TiNb2O3 (Imma)
functional: r²SCAN+U
formation energy per atom: -2.40 eV per atom

LiVO(PO4) (P1, no. 1)
functional: r²SCAN+U
formation energy per atom: -2.57 eV per atom

C11b MoSi2, (001)-oriented surface
functional: r²SCAN
specific surface energy: 2.46 J m⁻²

Sc2MnFe2Co (C2/m, no. 12)
functional: r²SCAN
formation energy per atom: -0.20 eV per atom

CuMnSe2 (Pna21, no. 33)
functional: r²SCAN+rVV10
site magnetic moment (max.): 4.04 Bohr magnetons
magnetisation μ0M: 0.53 T
spin polarization ratio at the Fermi energy (absolute value): 100 %
energy advantage of parallel spin alignment over the best alternative arrangement: 66 meV per magnetic atom

ZrO2 (C2/c, no. 15)
functional: GGA-PBE
bulk elastic modulus: 164 GPa
experimental value: ZrO2 (phase not stated): bulk modulus 212 GPa

MnFe2IrO8 (C2/m, no. 12)
functional: r²SCAN
magnetization M: 0.39 μ_B/atom

BeClF (I-4, no. 82)
functional: r²SCAN0
calculated bandgap energy: 8.90 eV

Li5Ta3S10 (C2/m, no. 12), no spin
functional: r²SCAN
volume: 18.5 Å³ per atom

TlAuS2 (Cmcm)
functional: r²SCAN+rVV10
crystal density: 6.87 g/cm^3
decomposition energy ΔEd (compound minus competing phases): 105 meV atom⁻¹
cohesive energy: 3.22 eV per atom

Be11C4N2 (P-4m2)
functional: r²SCAN
magnetization M: 0.00 μ_B/atom

HfH2(BH4) (Pban, no. 50)
functional: r²SCAN+D4
calculated bandgap energy: 0.00 eV